Computed values

Calculations on the Zn(Cu) defect (next to 12 Co, 3 Cu and 1 Nb) in monoclinic TiNbCo8Cu2 (space group Cm) (1 in 6) with DFT (r2SCAN) (remark: doubtful) yield a length of lattice vector a of 8.134 Å, a unit-cell edge length b of 4.700 Å, a c-axis lattice parameter of 8.152 Å, an average of the 16 shortest interatomic distances from the doping site of 2.772 Å and a volume change per atom of 0.370 %.